DFT results

| Crystal | Space group | Theory | Remark | Result |
|---|---|---|---|---|
| Al2Mo | P-3m1 | r2SCAN | doubtful: it includes the strain energy of another functional's geometry | E<sub>f</sub> -0.18 eV atom⁻¹ |
| Hf<sub>2</sub>ZrS<sub>6</sub> | P-3m1 | PBE+D3(BJ) | - | D<sub>calc</sub> 5.471 g cm⁻³; mean NN distance 2.543 angstrom; a 3.610 angstrom; cell parameter along the c axis 17.23 angstrom; avg. NN distance at the Zr site (6 neighbors) 2.552 angstrom |
| Ag<sub>2</sub>SnBr<sub>6</sub> | Fm-3m | r2SCAN | doubtful | m<sub>h</sub>* (harmonic average over directions) 1.061 m_e |
| Dy<sub>2</sub>CoGe<sub>2</sub> | C2/m | PBE | - | E<sub>f</sub> -0.75 eV atom⁻¹ |